compound, space group, functional, largest spin moment on one atom [μB]
orthorhombic MnCd2SeTe2, Imm2, HSE06 hybrid DFT, 4.472